According to PBE0, Sn on Hf's site next to Sr on Hf's site in monoclinic HfO2 (P21/c) (remark: the host may rearrange around Sn_Hf–Sr_Hf(0)) has a metastable transition level ε(-1/0) measured from the VBM of 1.70 eV.